## CrCo₃ (space group Pm-3m, No. 221)
GGA-PBEsol results
elastic constant C44: 216.9 GPa
polycrystalline Poisson's ratio ν (Hill average): 0.254
v_L (polycrystal): 7.468 km/s
v_t (polycrystal): 4.290 km/s
Debye temperature Θ_D from the average sound velocity: 656.4 K

## Pt₅Cu (space group Amm2, No. 38)
GGA-PBEsol results
ΔH_f: 0.00 eV/atom

## Ga6As3P2Sb (space group Cm), +2% uniaxial strain along [001]
LC-ωPBE results
calculated E_g (direct): 5.170 eV
median of the optical transition energies: 8.543 eV

## Ta₃Mn₈Cd (space group P3m1, No. 156)
GAM results
calculated band gap E_g: 0.00 eV

## SrCa₂Cr₃Ni₃P₆ (space group F222, No. 22), at 9 GPa
GGA-PBEsol results
density of states N(E) averaged over approximately E_F ± 0.4 eV: 0.606 states/eV per atom

## ZrTa₂Fe₃ (space group P4/mmm, No. 123)
TPSS results
magnetic moment: 0.35 μB/atom

## Ti4CuAl (space group P4/mmm)
r²SCAN results
length of lattice vector a: 2.920 angstrom
cell parameter along the c axis: 11.23 angstrom
calculated density: 4.893 g cm⁻³
avg. NN distance r_NN: 2.763 angstrom

## GaAl4P2As3 (space group R3m), +5.4% shear strain between [11-20] and [0001]
HSE results
avg. NN distance r_NN: 2.397 angstrom
d_min(P–first shell): 2.370 angstrom
largest P–ligand distance in the first coordination shell: 2.417 angstrom

## C₃Te₂ (space group Cmce, No. 64)
r²SCAN+D3(BJ) results
ΔH_f: 1.05 eV/atom

## Ti6C5S (space group C2/m), at 9 GPa
r²SCAN results
length of lattice vector a: 5.391 angstrom
b-axis lattice constant: 9.319 angstrom
cell parameter along the c axis: 5.369 angstrom
calculated density: 4.960 g cm⁻³
avg. NN distance r_NN: 2.107 angstrom
d_min(Ti–first shell): 2.056 angstrom

## KBaP (space group F-43m), +1.2% biaxial strain in the (110) plane
DD-r²SCANH results
calculated E_g (direct): 2.309 eV

## TiIrCoAl (space group F-43m, No. 216)
GGA-PBEsol results
remark: without LO-TO splitting
highest-frequency Γ mode without LO–TO splitting: 332 1/cm

## InGa3BP5 (space group R3m)
HSE results
calculated E_g (direct): 0.991 eV

## MoFeGaC (space group P-3m1)
GGA-PBEsol results
K_0: 204 GPa

## Cu4CdHgBr8 (space group Amm2)
HSE results
optical absorption threshold at 10 per micron: 2.427 eV
reflectance (589 nm): 16.08 %
refractive index at 589 nm: 2.300
optical constant k at λ = 589 nm: 0.272
refractive index at 193 nm: 1.967
optical constant k at λ = 193 nm: 0.769

## Ta₂Ag₂C (space group R-3m, No. 166)
WC results
density of states N(E) averaged over approximately E_F ± 0.2 eV: 0.552 states/eV per atom